antipolar orthorhombic (Pbca) Hf0.5Zr0.5O2, clamped to the polar phase's (101) plane at 0% biaxial strain, in its own lowest orientation, one quasi-random Hf16Zr16O64 cell by r²SCAN+rVV10 -> volume/cation 33.38 Å³, (σ_xx + σ_yy)/2 with z along the plane normal, tensile positive 1.2 GPa
isolated Sn adatom on H-terminated 4H-SiC(0001) (one H per topmost Si) by PBEsol (remark: the same calculation in r2SCAN+rVV10 missed its lab check on metal adatoms) -> ΔE_ads from the free atom (negative = exothermic) -0.515 eV
reaction Rh(MeCp)(chd)* → Rh(cyclo[CH2CHCHCHCHCH])(MeCp)* + H* on Rh(111) precovered with 1.3 (MeCp) per nm², 1.57 nm² cell, chd: 1,3-cyclohexadiene by RPBE//rev-vdW-DF2 (remark: any barrier to entering the layer is left out) -> transition-state energy relative to the gas-phase reactant 1.57 eV
wurtzite AlN in P63mc, Pt on Al's site, charge -2, spin 1/2, about C1 symmetry, nucleus: N with 4 Al at 1.88 to 1.91 Å, 3.21 Å from the atom with the most spin by HSE06 -> ¹⁴N A-tensor eigenvalue of smallest magnitude 5.75 MHz, ¹⁴N principal hyperfine coupling constant (middle by magnitude) 5.78 MHz, A(¹⁴N) principal value (largest in magnitude) 8.88 MHz, core contribution to A_iso(¹⁴N) -0.82 MHz
gaseous S(OH)(OiPr), name: hydroxo(isopropoxo)sulfur by binary-encounter-Bethe (BEB) theory on G0W0 levels//ωB97X-D3(BJ) (remark: not checked against measurements) -> total electron impact ionisation cross-section at 70 eV 15.8 Å², total electron impact ionisation cross-section at 100 eV 15.5 Å², total electron impact ionisation cross-section at 200 eV 12.5 Å², total electron impact ionisation cross-section at 500 eV 7.44 Å², total electron impact ionisation cross-section at 1000 eV 4.53 Å²
ordered Hf0.5Zr0.5O2 in Pc, v_O–Sc_Hf complex, at an O site coordinated by 2 Hf and 2 Zr (mean distance 2.19 Å), magnetic moment 1 μB in charge state 0 and 0 μB in charge state -1, metastable configuration in charge state 0 by DD-r²SCAN -> ΔQ (0/-1) 2.38 amu^½ Å, peak atomic displacement for the 0/-1 charge-state pair 0.11 Å
CH3F adsorbed on the Si/Ti-terminated Ti5Si3(0001) surface by detailed balance with unit sticking on r²SCAN+rVV10//rev-vdW-DF2 (remark: the same calculation in rev-vdW-DF2 missed its lab check on binding energies; run without spin, with rev-vdW-DF2's change with spin added; the program warned about an electronic state) -> log10(k_des/s⁻¹) at 200 °C 8.5, log10(k_des/s⁻¹) at 300 °C 9.5, log10(k_des/s⁻¹) at 400 °C 10.3
osmium in P63/mmc, Rh diffusing by the vacancy mechanism, occupying the Os lattice site, associated with a missing Os atom by r2SCAN (remark: this method missed its lab check on differences between solutes) -> Q with thermal equilibrium vacancies 6.30 eV, diffusion activation energy at constant vacancy concentration 3.02 eV
zinc-blende ZnS(110), with one H2S for each top Zn, a third of them split into SH and H, band of the S-H stretch of hydrogen-bonded SH2 bonded to Zn (the higher in wavenumber of 2 such; one mode per cell) at the reacting site before the step S-H* + MoO2Cl2 → S-MoO2Cl* + HCl, 1.2 nm² cell by r²SCAN+rVV10 (remark: not checked against measurements) -> IR intensity per cell from the dynamic dipole normal to the surface 37 km/mol
hydrogenated amorphous silicon carbide (a-SiC:H, 42 at.% H, Si40C44H60 cell), reaction Si-Si + H2S → Si-SH + H-Si of one molecule with one Si-Si bond, at a representative 2.31 Å Si–Si bond, attacked Si coordinated by 1 H, 2 C and 1 Si, leaving Si by 2 C and 2 Si at 103°, 113° and 114° to the bond by r²SCAN+rVV10 (remark: not checked against measurements; the glass is a bond-switching model) -> energy of the pre-reaction complex relative to the gas-phase molecule and the bare glass 0.29 eV
ClF3 adsorbate on a clean In0.5Ga0.5As(110) substrate, molecularly adsorbed at 0.69 per nm² by r²SCAN+rVV10 (remark: partly dissociated, with a bond stretched by over 18%; the alloy is an ordered stand-in; at best metastable, as a reacted form is lower in r2SCAN+rVV10) -> deformation energy of the substrate 0.37 eV, deformation energy of the adsorbate 1.49 eV, interaction energy of the deformed adsorbate and surface -3.41 eV, nonlocal dispersion contribution to the adsorption energy -0.24 eV, ZPE change on adsorption -0.02 eV, highest normal-mode wavenumber of the adsorbate in the harmonic approximation 513 cm-1
the reaction CH3CH2OH* → CH3CHOH* + H* on Ru(0001) precovered with 2.0 CH2CHCHCH2 per nm², 1.02 nm² cell by harmonic transition-state theory on rev-vdW-DF2 (remark: this method missed its lab check on clean surfaces' barriers) -> log10 k_fwd (s⁻¹) at 200 °C 5.8, log10 k_fwd (s⁻¹) at 300 °C 7.0, log10 k_fwd (s⁻¹) at 400 °C 7.8, base-10 logarithm of the per-site reverse rate constant in s⁻¹ at 300 °C and unit coverages 5.3
nitrogen on the oxygen site with added hydrogen near the interface of a-HfO2 on a-In2O3, depth in a-In2O3 = 5.5 Å, relative to interface 1 by r2SCAN (remark: one site in one model; one charge is only metastable; the glass itself may hold the carrier; the passivant doesn't stay bonded at the defect; includes a wider rearrangement of the stack; an unsure charge correction; the same calculation in HSE06 missed its lab check) -> Fermi level above the amorphous In2O3 VBM at which charge states +4 and +2 have equal formation energy 1.87 eV
transition state for the gas-phase ligand-exchange reaction ReCl5 + BH3 → ReHCl4 + BH2Cl, triplet pathway, step 2 of 2 by ωB97X-V -> magnitude of the imaginary vibrational frequency 84 cm-1, sum of Hirshfeld atomic charges Σq over the fragment from reactant 1 -0.04 e, sum of atomic spin populations over the first reactant 2.01
wurtzite GaN in P63mc, Be on Ga's site, charge 0, spin 1/2, about C3v symmetry, nucleus: Ga with 4 N at 1.95 Å, 2.98 Å from the atom with the most spin by PBEsol on HSE06 geometries -> ⁶⁹Ga quadrupole coupling constant 1.78 MHz, Voronoi spin population of the atom -0.002 electrons
iridium dioxide in P42/mnm, Ga_Ir center by PBEsol on r²SCAN geometries (remark: not checked against measurements) -> defect formation energy of dissolved Ga, chemical potentials fixed by bulk Ga and bulk Ir -2.65 eV
amorphous indium gallium zinc oxide with an atomic ratio of In:Ga:Zn = 3:2:1, O atom (bonded to 3 In and 1 Ga; to 2 In and 1 Ga without the defect; 3.89 Å from the defect) at an O vacancy (charge +2; the missing O was bonded to 3 In and 1 Zn; nearest metals In at 2.3 Å, In at 2.3 Å, Zn at 2.5 Å, In at 2.5 Å and Ga at 3.4 Å) by r2SCAN (remark: not checked against measurements; a learned potential made the glass; includes a lasting rearrangement of the glass; without the cell's charged background, about 0.2 eV higher per unit of positive charge; with the core hole its sign may differ) -> initial-state O 1s core-level binding energy shift relative to the O average in the defect-free film -0.16 eV, initial-state O 1s core-level binding energy shift relative to the same atom in the defect-free structure -0.01 eV
initially bare VN(100), after replacing 6.0 N per nm² by 3 Cl each, reaction N(surface) + 3/2 Cl2(g) → 3 Cl(surface) + 1/2 N2(g), 0.67 nm² cell by rev-vdW-DF2//r²SCAN+rVV10 (remark: not checked against measurements; a rebuilt layer, which a real surface needn't reach; its electronic state is in doubt) -> mean ΔE_rxn from zero up to this coverage -3.14 eV
a-InGaZnO4 (6.9 OH/nm²), band of the antisymmetric deformation of CH3 bonded to Al (4 modes per cell) at the reacting site before the step O-H* + O-AlMe2* → (O)2AlMe* + CH4 (earlier: AlMe3 monomer binds at O-H and loses Me as CH4), simulation cell of 1.2 nm² by r²SCAN+rVV10 (remark: such values missed their lab check in r2SCAN+rVV10; one small patch, and a learned potential made the glass; noisy force constants) -> ω_harm (intensity-weighted mean) 1453 cm-1, harmonic frequency with H replaced by D 1050 cm-1
non-crystalline HfO2 carrying 6.7 fluorine atoms per nm² of surface, Ta atom (bonded to 5 Cl, and to F of the surface) of intact adsorbed TaCl5, adsorbate coverage of 0.84 per nm² by r²SCAN+rVV10 (remark: one small patch, and a learned potential made the glass; the surface is metastable, as it has a lower form) -> d_min(Ta–Cl) 2.25 Å, Ta-Cl bond length (max) 2.45 Å, tantalum–fluorine bond distance to the surface 2.04 Å, height along the surface normal, measured from the adsorbate-free slab's topmost heavy atom 0.0 Å
the reaction 1/2 [Cu(iPr-amd)]2(g) + 2 Al(CH3)3(g) → CuAl(s) + Al(iPr-amd)(CH3)2(g) + 4 CH3(g), iPr-amd: N,N'-diisopropylacetamidinate by RPBE//rev-vdW-DF2 (remark: this method missed its lab check, putting depositions too far uphill) -> reaction energy without zero-point or thermal corrections 4.36 eV, ΔG_rxn (200 °C, each gas at 1 bar) 2.49 eV, ΔG_rxn (300 °C, each gas at 1 bar) 2.16 eV, ΔG_rxn (400 °C, each gas at 1 bar) 1.84 eV
amorphous Ga-Zn oxide (Ga:Zn = 5:1), O atom (bonded to 3 Ga; 3.39 Å from the defect) at an O vacancy holding one H (charge -1; as H on metal; the missing O was bonded to 2 Ga and 1 Zn; nearest metals Ga at 1.6 Å, Ga at 1.6 Å, Zn at 2.3 Å, Ga at 2.9 Å and Ga at 3.1 Å) by r2SCAN (remark: not checked against measurements; a learned potential made the glass; metals trap two of the electrons; without the cell's charged background, about 0.2 eV higher per unit of positive charge; with the core hole its sign may differ) -> initial-state O 1s core-level binding energy shift relative to the O average in the defect-free film -0.20 eV, initial-state O 1s core-level binding energy shift relative to the same atom in the defect-free structure 0.13 eV
gaseous MgCpPh, name: (cyclopentadienyl)(phenyl)magnesium by binary-encounter-Bethe (BEB) theory on G0W0 levels//ωB97X-D3(BJ) (remark: not checked against measurements) -> Maxwell-averaged electron ionisation rate coefficient ⟨σv⟩ at T_e = 2 eV 1.4e-15 m³/s, Maxwell-averaged electron ionisation rate coefficient ⟨σv⟩ at T_e = 3 eV 9.2e-15 m³/s, Maxwell-averaged electron ionisation rate coefficient ⟨σv⟩ at T_e = 5 eV 5e-14 m³/s, Maxwell-averaged electron ionisation rate coefficient ⟨σv⟩ at T_e = 10 eV 2.3e-13 m³/s
disilicon dinitride oxide in Cmc21, P_Si–Al_Si complex, charge -1, spin 1/2, about C1 symmetry, nucleus: Si with 1 O at 1.62 Å and 3 N at 1.71 to 1.73 Å, 2.98 Å from the atom with the most spin by r²SCAN on HSE06 geometries (remark: this charge is never the stable one) -> Voronoi spin population of the atom 0.008 electrons